Simulation summary

SrMoO3/t-KNbO3 (P4mm)/SrMoO3 (001) junction with SrO-terminated electrodes at zero bias (short circuit), tFE = 17 cation layers, NbO2-terminated, cubic perovskite SrMoO3 strained to the FE lattice, sharp interfaces, single domain by PBEsol on r2SCAN+rVV10 geometries (remark: the same calculation in HSE06 missed its lab check; sensitive to the k-mesh; carriers spilled into the film in r2SCAN+rVV10, so barriers and fields reflect a pinned band edge, not the interface; rough, as the potential in the film isn't linear) -> electron barrier (interface that the polarization points away from) -0.41 eV, electron barrier (interface that the polarization points toward) -0.41 eV, hole barrier (interface that the polarization points away from) 1.93 eV, hole barrier (interface that the polarization points toward) 1.94 eV